First-principles data

monoclinic hafnium oxide [P2_1/c, monoclinic], Si(Hf)–W(Hf), ground-state structure at each charge state q by DD-r2SCAN (remark: not checked against measurements) -> ΔV_rel (q = +1, E_F = E_V) -5.2 Å3, relaxation volume ΔV_rel of the +1 charge state, Fermi energy at the conduction band edge -4.0 Å3
zirconium silicate [I4_1/amd, tetragonal], Y(Zr)–Y(Zr), ground-state structure at each charge state q by r²SCAN (remark: the pair may not be bound; not checked against measurements) -> ΔV_rel (q = -2, E_F = E_V) 17.4 Å3, relaxation volume ΔV_rel of the -2 charge state, Fermi energy at the conduction band edge 8.6 Å3, dΔE_f/dε for (001) in-plane biaxial strain (positive in tension), q = -2, ε_F = 0 at the VBM -296 meV/%, strain coefficient of the formation energy for uniaxial stress along [100], tension positive, charge state q = -2, E_F = VBM -141 meV/%
α-Al2O3 [R-3c], Pb on Al's site, in its lowest form at each charge by DD-r2SCAN (remark: not checked against measurements) -> ΔV_rel (q = +1, E_F = E_V) 12.1 Å3, relaxation volume ΔV_rel of the +1 charge state, Fermi energy at the conduction band edge 20.2 Å3, dΔE_f/dε for (001) in-plane biaxial strain (positive in tension), q = +1, ε_F = 0 at the VBM -286 meV/%, strain coefficient of the formation energy for uniaxial stress along [100], tension positive, charge state q = +1, E_F = VBM -101 meV/%
zinc-blende ZnS [F-43m], Li on Zn's site next to a vacancy of Zn, in the lowest form on its migration path by r²SCAN (remark: the pair may not be bound; an unsure charge correction; not checked against measurements) -> ΔV_rel (q = -3, E_F = E_V) -6.8 Å3, relaxation volume ΔV_rel of the -3 charge state, Fermi energy at the conduction band edge -34.9 Å3